Calculated properties

Q: What does DFT (r2SCAN) give for BaF$_2$O$_5$TeW (P2$_1$/c) (at T = 300 K)?
A: The κ$_{lat}$ is 1.1 W/(m K), the isotopically pure κ$_{ph}$ is 1.1 W/(m K), the lattice thermal conductivity at a grain size of 100 nm is 0.99 W/(m K), the thermal diffusivity due to phonons is 0.50 mm²/s, the C$_V$ per unit volume is 2.15 MJ/(m³ K) and the anharmonic linewidth/frequency (heat-capacity-weighted, %) is 4.1.

Task: estimate the DFT (r2SCAN) result for Cs$_2$F$_6$Ir (P-3m1).
Answer: square root of the per-axis mean-square displacement (MSD) of Cs at 0 K 0.048 Å, square root of the per-axis mean-square displacement (MSD) of Ir at 0 K 0.036 Å and square root of the per-axis mean-square displacement (MSD) of F at 0 K 0.072 Å

Q: What does r2SCAN+U give for BiFeO$_6$Sr$_2$ (P2$_1$/c) (at T = 300 K)?
A: The frequency ω at which the normalized cumulative κ$_L$ reaches 50% is 56 1/cm and the frequency ω at which the normalized cumulative κ$_L$ reaches 90% is 204 1/cm.

Q: What does DFT (r2SCAN) give for CsHO$_4$Se (P2$_1$/c)?
A: The √⟨u_a²⟩ of Cs at 298 K is 0.158 Å, the rms displacement u$_{rms}$ of Cs along [010] at T = 298 K is 0.169 Å, the rms thermal displacement of Cs atoms parallel to c at 298 K is 0.171 Å, the √⟨u_a²⟩ of H at 298 K is 0.192 Å, the rms displacement u$_{rms}$ of H along [010] at T = 298 K is 0.216 Å and the rms thermal displacement of H atoms parallel to c at 298 K is 0.197 Å.

Q: What does r2SCAN and r2SCAN+rVV10 give for SrTeSe2 (Pmn21) (remark: signs depend on the cell's orientation)?
A: The Pockels tensor component r$_{33}$ is -35.3 pm/V, the Pockels tensor component r$_{13}$ is -29.9 pm/V, the Pockels tensor component r$_{51}$ is -21.6 pm/V, the Pockels tensor component r$_{23}$ is 9.03 pm/V and the Pockels tensor component r$_{42}$ is -1.64 pm/V.

Task: estimate the r2SCAN+SOC result for CuInS$_2$ (R3m) (remark: The undoped crystal's own electrons and holes change the coefficient by 10 μV/K or more up to 10²⁰ per cm³ at 300 K, up to 10²⁰ at 600 K and up to 10²¹ at 900 K, and the second set's often at heavier doping and lower temperature too. Those values, of which some even have their sign reversed, hang on the overlap, and on giving electrons and holes the same relaxation time. r2SCAN can close a real gap. HSE06 gives these bands a gap of 0.02 eV).
Answer: Seebeck coefficient S (undoped, DOS scattering, 300 K) -124 uV/K, Seebeck coefficient S (undoped, DOS scattering, 600 K) -118 uV/K and Seebeck coefficient S (undoped, DOS scattering, 900 K) -98 uV/K

Q: What does HSE06+SOC give for n-type conduction in Ba$_2$Se$_3$Te (Immm)?
A: The thermopower S with 1e+18 carriers/cm³ at 600 K is -2 uV/K, the thermopower S with 1e+19 carriers/cm³ at 600 K is -2 uV/K, the thermopower S with 1e+20 carriers/cm³ at 600 K is -1 uV/K and the thermopower S with 1e+21 carriers/cm³ at 600 K is -1 uV/K.

Task: estimate the r2SCAN+U result for Ca$_3$Mn$_2$O$_7$ (Cmc2$_1$) (remark: without LO-TO splitting).
Answer: highest phonon wavenumber at q = 0 (without LO–TO splitting) 789 1/cm

Q: What does r2SCAN+rVV10 give for Ge$_2$S$_3$Se (Cm)?
A: The convex hull distance ΔE$_{hull}$ is 42 meV per atom, the atomisation energy per atom is 3.68 eV per atom and the theoretical density is 3.32 g/cm³.

Q: What does hybrid DFT (HSE06) give for H$_6$Li$_4$Os (R-3c)?
A: The high-frequency relative permittivity is 3.84, the refractive index n is 1.96, the optical birefringence is 0.020, the sub-bandgap reflectance is 0.105 and the electronic dipole polarizability is 11.4 Å³ per formula unit.

Task: estimate the DFT (r2SCAN) result for P$_{10}$Si$_7$Sr (P1).
Answer: centre wavenumber of the strongest Raman band 291 1/cm, percentage share of the strongest Raman line in the spectrum's area 21, scattering efficiency per unit path length and solid angle of the strongest Raman peak 4700 ×10⁻⁹ per cm per sr, total Raman scattering efficiency 22000 ×10⁻⁹ per cm per sr and isotropic average of the electronic dielectric tensor 10.17

Q: What does DFT (r2SCAN) give for AlN$_2$Ti (P4/mmm)?
A: The resistivity ρ$_a$ at T = 300 K is 15 micro-ohm cm and the resistivity ρ$_c$ at T = 300 K is 11 micro-ohm cm.